{"compound": "amorphous gallium-zinc oxide (2:1 Ga:Zn)", "system": "O atom (neighbours Ga at 1.86 Å (which has 4 O), Ga at 1.98 Å (5 O), Ga at 2.00 Å (4 O), Ga at 2.14 Å (4 O); 3.1 Å from the defect) at an O vacancy (charge +1; the missing O was bonded to 2 Ga and 1 Zn; nearest metals Ga at 1.7 Å, Zn at 2.3 Å, Ga at 3.1 Å, Ga at 3.3 Å and Ga at 3.4 Å)", "method": "HSE06 on r²SCAN geometries", "remark": "not checked against measurements; a learned potential made the glass; it may ionize in a larger cell; this form is never the stable one in HSE06", "A_iso(¹⁷O) [MHz]": -73.0, "smallest-magnitude principal value of the ¹⁷O hyperfine tensor [MHz]": -64.1, "intermediate-magnitude principal value of the ¹⁷O hyperfine tensor [MHz]": -64.2, "¹⁷O hyperfine tensor eigenvalue of greatest magnitude [MHz]": -90.7}
{"compound": "low-density a-InGaZnO₄ model with ρ = 5.24 g·cm⁻³", "system": "O atom (neighbours Zn at 2.06 Å (which has 4 O), In at 2.16 Å (5 O), In at 2.21 Å (3 O), In at 2.22 Å (5 O); 3.08 Å from the defect) at an O vacancy holding one H (charge 0; as H on metal; the missing O was bonded to 2 In and 1 Ga; nearest metals Ga at 1.9 Å, In at 2.3 Å, In at 2.4 Å, In at 2.9 Å and Ga at 3.2 Å)", "method": "r2SCAN meta-GGA", "remark": "not checked against measurements; a learned potential made the glass; this form is never the stable one in HSE06", "A_iso(¹⁷O) [MHz]": -126, "smallest-magnitude principal value of the ¹⁷O hyperfine tensor [MHz]": -112, "intermediate-magnitude principal value of the ¹⁷O hyperfine tensor [MHz]": -113, "¹⁷O hyperfine tensor eigenvalue of greatest magnitude [MHz]": -154}